Q: What does HISS give for GaGeKSSe3 [P1] (remark: doubtful)?
A: The directionally averaged hole effective mass (harmonic mean) is 1.055 m_e.

Task: estimate the DD-r2SCANH result for HNaPRb [P3m1] (at the lattice parameters of KNaPH).
Answer: calculated Eg 2.76 eV

Q: What does GGA-PBEsol give for ordered Sc0.25In0.25Al0.5N [I-4]?
A: The E_f is -1.15 eV per atom.

Task: estimate the AM05+U result for AgCuSc2Se4 [I-42m].
Answer: atomic volume 25.3 Å³ per atom

Q: What does GGA-PBEsol give for CaGaN3Sr2 [P4/mmm] (under +3.6% shear between [110] and [001])?
A: The E_strained − E_unstrained is 2.379 meV/atom and the shearing stress (τ) is 1.187 GPa.

Task: estimate the HSE06 hybrid DFT result for Ag2C3CuN3Se3 [Cm].
Answer: calculated Eg 2.90 eV

Task: estimate the HSE06 hybrid DFT result for Pt2YZn [P4/mmm].
Answer: E_f -0.94 eV per atom

Task: estimate the r2SCAN meta-GGA result for Y2Ga2AlN5 [R-3m] (on the lattice of Y2Sc2AlN5).
Answer: frequency of the lowest Γ-point optical mode (negative values denote imaginary frequencies) -231.2 cm-1